- Ag2ICl (P3m1): DD-RSH-CAM with spin-orbit coupling calculated excess of the least direct gap over the band gap by DD-RSH-CAM 0.00 eV
- cesium metaarsenite (Cc): DD-RSH-CAM with spin-orbit coupling calculated excess of the least direct gap over the band gap by DD-RSH-CAM 0.08 eV
- MgLi2O2 (P-3m1): DD-RSH-CAM calculated excess of the least direct gap over the band gap by DD-RSH-CAM 0.00 eV
- BaAg2S2 (R-3m): DD-RSH-CAM with spin-orbit coupling calculated excess of the least direct gap over the band gap by DD-RSH-CAM 0.14 eV
- CaNaIBr2 (C2/m): DD-RSH-CAM with spin-orbit coupling calculated excess of the least direct gap over the band gap by DD-RSH-CAM 0.00 eV
- LiAlTe2O6 (P3m1): DD-RSH-CAM with spin-orbit coupling calculated excess of the least direct gap over the band gap by DD-RSH-CAM 0.10 eV
- CuKSe (P63/mmc): DD-RSH-CAM with spin-orbit coupling calculated excess of the least direct gap over the band gap by DD-RSH-CAM 0.00 eV
- NaMgSb (F-43m): DD-RSH-CAM with spin-orbit coupling calculated excess of the least direct gap over the band gap by DD-RSH-CAM 0.00 eV
- lead iodide (Fd-3m): DD-RSH-CAM with spin-orbit coupling calculated excess of the least direct gap over the band gap by DD-RSH-CAM 0.18 eV
- Cs2CaH4 (I4/mmm): DD-RSH-CAM with spin-orbit coupling calculated excess of the least direct gap over the band gap by DD-RSH-CAM 0.03 eV
- TlAsO3 (R-3): DD-RSH-CAM with spin-orbit coupling calculated excess of the least direct gap over the band gap by DD-RSH-CAM 0.09 eV
- In(SH)S (R3m): DD-RSH-CAM with spin-orbit coupling calculated excess of the least direct gap over the band gap by DD-RSH-CAM 0.11 eV
- Cd2PI (I-42d): DD-RSH-CAM with spin-orbit coupling calculated excess of the least direct gap over the band gap by DD-RSH-CAM 0.00 eV
- Pb2Cs3I2Br5 (I4/mmm): DD-RSH-CAM with spin-orbit coupling calculated excess of the least direct gap over the band gap by DD-RSH-CAM 0.00 eV
- alpha-tin selenide (Pnma): DD-RSH-CAM with spin-orbit coupling calculated excess of the least direct gap over the band gap by DD-RSH-CAM 0.24 eV
- Ca2SbI (R-3m): DD-RSH-CAM with spin-orbit coupling calculated excess of the least direct gap over the band gap by DD-RSH-CAM 0.38 eV
- BaZr2SnO6 (R3m): DD-RSH-CAM with spin-orbit coupling calculated excess of the least direct gap over the band gap by DD-RSH-CAM 0.35 eV
- hafnium oxysulfide (P213): DD-RSH-CAM with spin-orbit coupling calculated excess of the least direct gap over the band gap by DD-RSH-CAM 0.81 eV
- Ga2Na2S3 (C2/m): DD-RSH-CAM with spin-orbit coupling calculated excess of the least direct gap over the band gap by DD-RSH-CAM 0.00 eV
- AlInCdTe4 (I-4): DD-RSH-CAM with spin-orbit coupling calculated excess of the least direct gap over the band gap by DD-RSH-CAM 0.03 eV
- CaHSeI (Ima2): DD-RSH-CAM with spin-orbit coupling calculated excess of the least direct gap over the band gap by DD-RSH-CAM 0.35 eV
- matlockite (lead chlorofluoride): DD-RSH-CAM with spin-orbit coupling calculated excess of the least direct gap over the band gap by DD-RSH-CAM 0.11 eV
- BiCa3Br3 (Pm-3m): DD-RSH-CAM with spin-orbit coupling calculated excess of the least direct gap over the band gap by DD-RSH-CAM 0.00 eV
- MgK2H4 (I4/mmm): DD-RSH-CAM calculated excess of the least direct gap over the band gap by DD-RSH-CAM 0.39 eV